crystal	space group	case	theory	theoretical minimum vertical band gap [eV]
trigonal ordered AlAs0.5Sb0.5	No. 156	(11-20) facet, 10.4 Å slab	HSE06	1.976